DD-PBE0 on HSE06 geometries gives Pt on Zr's site in monoclinic ZrO2 (P21/c) (charge +1, spin 1/2, about C1 symmetry, nucleus: Zr with 7 O at 2.03 to 2.38 Å, 2.38 Å from the atom with the most spin) (remark: not checked against measurements) a C_Q(⁹¹Zr) of -44.1 MHz.